Simulation summary

* TiMoSi3C5 (space group P3m1), under biaxial strain of -1% in the (0001) plane: LDA+SOC mean density of states in a window of roughly ±0.2 eV centred on EF 0.322 states/eV per atom
* ScZrRuFe (space group F-43m): PBEsol mean density of states in a window of roughly ±0.2 eV centred on EF 0.765 states/eV per atom, average Fermi velocity 3.946 10⁵ m/s, Voigt–Reuss–Hill shear modulus 73.17 GPa, VRH Young's modulus 191.5 GPa, c11 304.0 GPa, c12 97.87 GPa
* Mn2Co3Al (space group Cmmm), +2.25% biaxial strain in the (100) plane: rev-vdW-DF2 mean density of states in a window of roughly ±0.2 eV centred on EF 0.515 states/eV per atom, spin polarization near EF 77.01 %, max. atomic spin moment ms 2.728 μ_B
* HfW (space group Fd-3m): SCAN+rVV10 mean density of states in a window of roughly ±0.2 eV centred on EF 0.982 states/eV per atom, average Fermi velocity 5.939 10⁵ m/s
* ZrRu4Si3 (space group P4/mmm): LDA (VWN) mean density of states in a window of roughly ±0.2 eV centred on EF 0.241 states/eV per atom
* Rh2PdAl (space group P4/mmm), on the lattice of Rh2CuAl: optB88-vdW mean density of states in a window of roughly ±0.2 eV centred on EF 0.869 states/eV per atom, average Fermi velocity 3.155 10⁵ m/s
* PdCu (space group R-3m), on the lattice of PdAg: PBEsol mean density of states in a window of roughly ±0.2 eV centred on EF 0.556 states/eV per atom, average Fermi velocity 5.818 10⁵ m/s, direction-averaged Drude plasma frequency 6.102 eV, Drude plasma frequency for light polarized in the basal plane 6.360 eV, Drude plasma frequency for light polarized along c 5.550 eV, ρ0λ averaged over transport directions 8.622 10⁻¹⁶ Ω m²
* HfTa2Ge2Si4 (space group C222): OFR2 mean density of states in a window of roughly ±0.2 eV centred on EF 0.212 states/eV per atom
* Pt3Cu2 (space group R-3m): r²SCAN+D3(BJ) (remark: doubtful: the average over energy may be far from the value at the Fermi level itself, and can even change the other way) mean density of states in a window of roughly ±0.2 eV centred on EF 0.756 states/eV per atom
* Ga2In2N3As (space group Cm): TASK mean density of states in a window of roughly ±0.2 eV centred on EF 0.100 states/eV per atom
* SrAg2Al3 (space group P6/mmm): optB88-vdW mean density of states in a window of roughly ±0.2 eV centred on EF 0.312 states/eV per atom
* Y2RhPd (space group Fm-3m): MS2 mean density of states in a window of roughly ±0.2 eV centred on EF 0.516 states/eV per atom, average Fermi velocity 6.631 10⁵ m/s
* Cu2Al (space group P-3m1): PBEsol+D3 mean density of states in a window of roughly ±0.2 eV centred on EF 0.217 states/eV per atom
* Ba2CuO2F2 (space group I4/mmm), sheared by +3.6% between the [110] and [001] axes: WC mean density of states in a window of roughly ±0.2 eV centred on EF 0.109 states/eV per atom, strain energy 1.678 meV/atom, σ_shear 0.957 GPa
* Sr4ZnIn (space group P4/mmm): r²SCAN+SOC mean density of states in a window of roughly ±0.2 eV centred on EF 0.767 states/eV per atom
* ScRhCuAu (space group Pmmm), using the ScRhPtAu cell parameters: PBEsol mean density of states in a window of roughly ±0.2 eV centred on EF 0.194 states/eV per atom, average Fermi velocity 5.427 10⁵ m/s, direction-averaged Drude plasma frequency 3.351 eV, ρ0λ averaged over transport directions 31.36 10⁻¹⁶ Ω m²
* ScNiAl (space group P63/mmc): HSE06 mean density of states in a window of roughly ±0.2 eV centred on EF 0.398 states/eV per atom
* SrCu (space group Cmcm): LDA mean density of states in a window of roughly ±0.2 eV centred on EF 0.554 states/eV per atom, average Fermi velocity 5.481 10⁵ m/s
* HfCu3S4 (space group I-42m): HSE06 mean density of states in a window of roughly ±0.2 eV centred on EF 0.665 states/eV per atom
* BaAuSn3 (space group I4mm): HSE06 mean density of states in a window of roughly ±0.2 eV centred on EF 0.205 states/eV per atom
* CaLaPt4 (space group Immm): HISS mean density of states in a window of roughly ±0.2 eV centred on EF 0.665 states/eV per atom
* Mg3Y2La (space group P4/mmm): PBEsol mean density of states in a window of roughly ±0.2 eV centred on EF 1.182 states/eV per atom, Voigt–Reuss–Hill shear modulus 21.32 GPa, VRH Young's modulus 54.45 GPa, c11 50.89 GPa, c12 36.22 GPa, c13 35.10 GPa
* SrLaCo (space group Cmcm): HSE06 mean density of states in a window of roughly ±0.2 eV centred on EF 0.717 states/eV per atom
* CsCl-type rhodium aluminide, uniaxial strain ε = +1% along [110]: PBEsol mean density of states in a window of roughly ±0.2 eV centred on EF 0.302 states/eV per atom, average Fermi velocity 5.306 10⁵ m/s, strain energy 1.158 meV/atom, longitudinal stress in uniaxial tension (+) or compression (−) 2.810 GPa